Computed values

- CsCl-type YZn, ε_biax = +1% in the (001) plane: DFT-PBEsol ρλ perpendicular to the c-axis 10.16 10⁻¹⁶ Ω m², (ρλ)_c 10.59 10⁻¹⁶ Ω m², strain-induced change in total energy 1.316 meV per atom, average in-plane stress (σ_xx + σ_yy)/2 (tensile > 0) 0.957 GPa
- fluorite-type PtSn2, +3% strain along [111], no Poisson relaxation: DFT-r2SCAN ρλ perpendicular to the c-axis 14.48 10⁻¹⁶ Ω m², (ρλ)_c 13.79 10⁻¹⁶ Ω m², strain-induced change in total energy 8.491 meV per atom, uniaxial stress (tension positive) 4.037 GPa
- TiMoC in R3m: DFT-r2SCAN ρλ perpendicular to the c-axis 15.83 10⁻¹⁶ Ω m², (ρλ)_c 12.88 10⁻¹⁶ Ω m²
- TaAl in P4/mmm: DFT-r2SCAN ρλ perpendicular to the c-axis 14.73 10⁻¹⁶ Ω m², (ρλ)_c 8.634 10⁻¹⁶ Ω m²
- CaF2-type cobalt disilicide, uniaxially strained by -2% along [001]: RPBE ρλ perpendicular to the c-axis 9.189 10⁻¹⁶ Ω m², (ρλ)_c 9.818 10⁻¹⁶ Ω m², strain-induced change in total energy 2.113 meV per atom, uniaxial stress (tension positive) -2.643 GPa
- W4Ti in R-3m: DFT-PBEsol ρλ perpendicular to the c-axis 10.27 10⁻¹⁶ Ω m², (ρλ)_c 14.21 10⁻¹⁶ Ω m², Hill-averaged Poisson ratio 0.313, longitudinal sound speed in the polycrystalline material 5.096 km s⁻¹, v_t (polycrystal) 2.658 km s⁻¹, Debye temperature derived from elastic moduli 354.7 K
- AuGa2 in Fm-3m, uniaxially strained by +1.2% along [001]: DFT-r2SCAN ρλ perpendicular to the c-axis 10.94 10⁻¹⁶ Ω m², (ρλ)_c 9.835 10⁻¹⁶ Ω m², strain-induced change in total energy 0.016 meV per atom, uniaxial stress (tension positive) 0.165 GPa
- TiNbCN in R3m: DFT-PBEsol ρλ perpendicular to the c-axis 7.181 10⁻¹⁶ Ω m², (ρλ)_c 12.50 10⁻¹⁶ Ω m²